Computed values

[LAK on r2SCAN geometries] amorphous InGaZnO4, O atom (bonded to 2 Ga and 1 Zn; 3.17 Å from the defect) at interstitial H (charge -1; as a hydroxyl; nearest metals Zn at 2.4 Å, Ga at 2.5 Å, Ga at 2.7 Å, Zn at 2.9 Å and Zn at 2.9 Å) (remark: such values missed their lab check; a learned potential made the glass; it may ionize in a larger cell; metals trap two of the electrons, and in HSE06 such forms are almost never as stable as charge +1): quadrupole coupling C_Q of ¹⁷O = -3.89 MHz